First-principles data

vdW-DF2 run on mitrofanovite Pt3Te4 [R-3m, #166], Sc atom occupying a Pt lattice site (next to 3 Pt and 3 Te), 1 in every 12 substituted finished: substitution energy = -1.37 eV
DFT-LDA run on Sc4Ga2O [I4/mmm], (100) surface, 8.4 Å film (remark: doubtful: it includes the strain energy of another functional's geometry) finished: surface formation energy = 1.52 J/m²
GGA-PBEsol run on MnCr2Se4 [P-1, #2], neutral Cr-on-Mn antisite, 28-atom host supercell finished: net spin magnetisation per cell = 1 μ_B, max. atomic spin moment ms = 3.881 μ_B
GGA-PBEsol run on Be2Hf [P6/mmm], (11-20) surface, 7.5 Å film finished: surface formation energy = 2.77 J/m²
r²SCAN run on Mg2ZrIr3 [Cmmm, #65], (0 1 0) face, 20.1 Å thick finished: mean nearest-neighbor separation = 2.684 Å, film thickness t from the outermost nuclear positions = 18.37 Å, smallest interatomic separation = 2.610 Å
HSE run on ordered Na0.5Li0.5Mg2InSe4 [Pm, #6] finished: absorption edge at α = 10 μm⁻¹ = 3.533 eV, R(589 nm) = 15.97 %, n(589 nm) = 2.331, extinction coefficient κ (λ = 589 nm) = 0.008, n(193 nm) = 2.589, extinction coefficient κ (λ = 193 nm) = 1.449
r²SCAN run on InBi3Te4 [I4/mmm], (100) surface, 16.0 Å film (remark: doubtful) finished: near-Fermi-level density of states (DOS, window half-width ≈ 0.2 eV) = 0.457 states/eV per atom
PET-OMAD-S (machine-learned potential) run on SrCa3Ag4 [Pmm2], neutral Sr-on-Ca antisite (site 3 of 3), 32-atom cell, from the pure elements finished: formation energy = 0.11 eV